Simulation summary

Formula, Space group, System, Method, Remark, Result
"GaSe-type AlS in a parallel bilayer, interlayer slip from the AbbA BccB to the AbbA CaaC stacking", -, "stacking sequence read from the bottom up, capital letters denote anions", rev-vdW-DF2, the same calculation in r2SCAN+rVV10 missed its lab check, width of a shear domain wall (Frenkel-Kontorova model) 4.40 nm
CO on Si-terminated ZrSi2(021) (cell axes c < a < b), -, -, RPBE//rev-vdW-DF2, the same calculation in rev-vdW-DF2 missed its lab check, "adsorption energy (negative if bound) -0.70 eV; formation energy (against CH4(g), H2O(g) and H2(g)) 2.02 eV"
amorphous phase of La2Si2O7, -, "reaction Si-O + HF → Si-F + H-O of one molecule with one Si-O bond, breaking one 1.64 Å bond picked to give a low-energy product, where the target Si has 4 bonds to O and the outgoing O has 1 to Si and 2 to La, the breaking one meeting the others at 96° and 108°", r2SCAN+rVV10, not checked against measurements; a learned potential made the glass; other bonds change too; the search is unsure in glasses with a metal, energy of the molecule beside the bond before it reacts (relative to the free gas and the empty glass) -0.86 eV
clean Si(001)-2×1, -, "band of the bend of CH bonded to three Si (mixed with the scissor of AsH2 bonded to Si; 3 modes per cell) at the reacting site after the step AsH3(g) → AsH2* + H* (at the two atoms of one dimer (bare Si and bare C)), 2.4 nm² cell", DFT (PBEsol), the product may have lower forms, harmonic wavenumber (intensity-weighted mean) 911 cm-1
elementary step Ru(C2H5)F4* + H* → RuF4* + C2H6* on Al/Ru-terminated RuAl(110), -, -, r2SCAN+rVV10//rev-vdW-DF2, this method puts whole depositions too far uphill; the energy of spin polarization is rev-vdW-DF2's; the slab's lower magnetic state isn't used, reaction energy (each species adsorbed separately) -0.04 eV
beta-Si3N4 (0001) (clean surface), -, "Si atom (in C5H16NSi2; bonded to N and 3 C) of reacted SiMe3(NHSiMe3) (split into C5H16NSi2 (on N and Si) and CH3 (on Si)), surface coverage 0.67 nm⁻²", r2SCAN on r2SCAN+rVV10 geometries, "the surface is metastable, as it has a lower form; other products may be lower", "Bader charge of Si (ground state) 2.81 e; Bader charge of Si (with the core hole, counting its charge) 1.95 e; adsorbate's gain of Bader electrons with the core hole (which overstates the charge transfer) 0.16"
gas-phase protolysis of cyclopentadienylindium(I) with HBr to InBr + CpH, -, -, transition-state theory with Eckart tunneling on PBE0-D3(BJ)//ωB97X-D3(BJ), the same calculation in ωB97M-V missed its lab check on rates, "log10 of the rate constant in cm³ molecule⁻¹ s⁻¹ (100 °C, high-pressure limit) -14.8; log10 of the rate constant in cm³ molecule⁻¹ s⁻¹ (200 °C, high-pressure limit) -14.4; log10 of the rate constant in cm³ molecule⁻¹ s⁻¹ (300 °C, high-pressure limit) -14.1; log10 of the rate constant in cm³ molecule⁻¹ s⁻¹ (400 °C, high-pressure limit) -13.9"
fluorite CaF2, -, "interstitial Al (Al(i)), at the lowest point of the migration energy curve", DFT (PBEsol), a rival form or path lies close; not checked against measurements, "relaxation volume (charge +1, Fermi level at the valence band top) 23.3 Å³; relaxation volume (charge +1, Fermi level at the conduction band bottom) 34.2 Å³"
Ru thermal ALD on Ru(10-15) with Ru(chd)(CO)3 as the precursor and O2 as the co-reactant, -, "doses: 10 Pa for 2 s then 100 Pa for 10 s, with 5 s purges, chd: 1,3-cyclohexadiene", a mean-field microkinetic model on r2SCAN+rVV10//rev-vdW-DF2 (worse than guessing on published processes), "this model missed its lab check; every site acts as a step edge in the model; the precursor already loosens a ligand as it lands; the model has no sink for the precursor's carbon, so any that stays limits growth; saturation is unsure, as dense layers rebuild the surface; no growth of Ru, with solid RuO2 favoured; that may be false, as this functional puts deposition too far uphill", net Ru growth per cycle (100 °C) 0.00 atoms/nm²
cubic Mo, "Im-3m, cubic", "Mn-N pair (Mn on Mo's site and interstitial N), supercell with 108 lattice sites", RPBE on rescaled r2SCAN geometries, "not checked against measurements; the functionals find different magnetic states; the interaction reaches far, so further shells and periodic images may matter; only an order of magnitude, with no vibrational entropy", "log10 of the equilibrium pairing constant (the pairs' concentration over the product of the lone atoms', all per host atom, in dilute solution at 100 °C) 10.8; log10 of the equilibrium pairing constant (the pairs' concentration over the product of the lone atoms', all per host atom, in dilute solution at 400 °C) 6.1"
individual Bi atom on an uncovered TiC(100) substrate, -, -, transition-state theory on rev-vdW-DF2 with r2SCAN+rVV10's prefactor, the same calculation in r2SCAN+rVV10 missed its lab check on barriers, rate per path of hopping in the easiest direction (25 °C) 2.4e+09 s⁻¹; rate per path of hopping in the easiest direction (100 °C) 9.3e+09 s⁻¹; rate per path of hopping in the easiest direction (250 °C) 4.4e+10 s⁻¹; rate per path of hopping in the easiest direction (400 °C) 1e+11 s⁻¹
gaseous Al(AsH3), -, name: (arsine)aluminium, G0W0@ωB97X-D3(BJ)//ωB97X-D3(BJ), not checked against measurements, "binding energy of occupied level 7 (counted from the highest, with levels of like energy grouped) 13.8 eV; binding energy of occupied level 8 (counted from the highest, with levels of like energy grouped) 13.9 eV; binding energy of occupied level 9 (counted from the highest, with levels of like energy grouped) 21.2 eV"
ZB GaAs, -, "Si–vacancy complex (SiGa–VGa), charge -1, spin 1/2, about C1 symmetry, nucleus: As with 4 Ga at 2.45 to 2.48 Å, 4.08 Å from the atom with the most spin", DD-PBE0 on HSE06 geometries, -, net spin on the atom (in its Voronoi cell) 0.041 electrons
Ti5Si3, P63/mcm, "Be on Ti's site, the lowest of the inequivalent sites", r2SCAN meta-GGA, -, magnetic moment of Be 0.02 μB; relaxation volume -7.0 Å³; shortest Be-Ti distance 2.51 Å; shortest Be-Si distance 2.59 Å
CuAu-I GaAlAs2, -, "substitutional Co on the Ga site (CoGa), ordered alloy", HSE06 hybrid DFT, may be too deep; less sure for a partly filled d or f shell; this method missed its lab check, transition level above valence band (0/-1) 0.21 eV; transition level below conduction band (0/-1) 1.64 eV
wurtzite AlN, -, "Si–Ti complex (SiAl–TiAl), charge -1, spin 3/2, about C1 symmetry, nucleus: Al with 4 N at 1.85 to 1.91 Å, 5.24 Å from the atom with the most spin", DD-PBE0 on HSE06 geometries, -, quadrupole coupling eQVzz/h of ²⁷Al -3.36 MHz; net spin on the atom (in its Voronoi cell) 0.017 electrons
cubic Y2O3, "Ia-3, cubic", "substitutional Zn on the Y site (ZnY), Y site in a shell of 6 O, mean radius 2.28 Å, charge states +2 and +1 with net moments of 3 μB and 2 μB respectively, the +2 state being metastable", HSE06 hybrid DFT, the same atoms are lower as another defect; such values missed their lab check, emission width at 0 K (electron capture at charge +2) 0.56 eV
O vacancy in the vicinity of the a-SiO2/a-La2O3 interface, -, "in a-La2O3 1.5 Å from interface 2, at a site bound to 4 La, Fermi energy at the a-La2O3 valence-band edge, against the isolated O2 molecule", HISS, one site in one model; a nearby site is lower; a lower state of another sort isn't counted; a lower structure may be missing; not checked against measurements, formation energy (charge +2) -1.66 eV
a-In-Zn-O (cation ratio In:Zn = 5:1), -, "O atom (bonded to 3 In at 2.08 to 2.15 Å), melt-quench model no. 6, without defects", r2SCAN with semicore states, "such values missed their lab check; a learned potential made the glass; the sign means little, as η is near 1", quadrupole coupling C_Q of ¹⁷O 2.68 MHz
polar orthorhombic HfO2, "Pca21, orthorhombic", "Sc–Sc complex (ScHf–ScHf), ground-state configuration in each charge state", DD-r2SCAN, the pair may not be bound; its two charges lie on unlike sites or axes; not checked against measurements, transition level above valence band (0/-2) 1.61 eV; pressure coefficient of the transition level's height above the valence band (0/-2) -4 meV/GPa; pressure coefficient of the transition level's depth below the conduction band (0/-2) 15 meV/GPa
amorphous 2:3:1 indium-gallium-zinc oxide, -, "O atom (bonded to 3 In and 1 Ga; 3.60 Å from the defect) at interstitial H (charge +1; as a hydroxyl; nearest metals Ga at 2.5 Å, In at 2.7 Å, In at 2.9 Å, Zn at 3.1 Å and Ga at 3.1 Å)", HSE06 on r2SCAN geometries, such values missed their lab check; a learned potential made the glass, quadrupole coupling C_Q of ¹⁷O -3.55 MHz
O-vacancy center plus extra F in the near-interface region of the HfO2/Si(001) structure, -, "2.7 Å inside the amorphous HfO2 layer from interface 1, the top (001) Si face", r2SCAN meta-GGA, one site in one model; a nearby site is lower; a lower state of another sort isn't counted; a lower structure may be missing; not checked against measurements, binding energy (positive if bound) relative to interstitial F 6.0 Å into the amorphous HfO2 (Fermi level at the VBM of Si) 1.69 eV; binding energy (positive if bound) relative to interstitial F 6.0 Å into the amorphous HfO2 (Fermi level at mid-gap of Si) 1.69 eV; binding energy (positive if bound) relative to interstitial F 6.0 Å into the amorphous HfO2 (Fermi level at the CBM of Si) 1.69 eV
the aqueous cleavage of the Si-Si bond of SiH(SiH3)2-SiH3 (a cluster model of silicon) by OH⁻, -, "6 further explicit waters, etchant at 1 mol/L, associative path", ωB97M-V/SMD//B3LYP-D4, this method missed its lab check; the change with temperature is unreliable, "Gibbs energy barrier at 80 °C (largest rise from the reactants or any minimum reached first) 68.8 kJ/mol; log10 of the Eyring rate per bond in s⁻¹ (80 °C, 1 mol/L of etchant) 2.7"
a-Ga-Zn-O (cation ratio Ga:Zn = 1:1), -, "O atom (neighbours Ga at 1.82 Å (which has 4 O), Zn at 1.89 Å (3 O), Ga at 1.89 Å (4 O); 2.89 Å from the defect) at an O vacancy (charge +2; the missing O was bonded to 2 Ga and 2 Zn; nearest metals Ga at 1.9 Å, Zn at 2.2 Å, Zn at 2.3 Å, Ga at 3.3 Å and Zn at 3.6 Å), smeared by 1 eV, energy axis anchored to the peak position measured for ZnO", r2SCAN with half a core hole, not checked against measurements; a learned potential made the glass; includes a lasting rearrangement of the glass, peak cross-section of the O K-edge absorption (the only peak) 1.16 Mb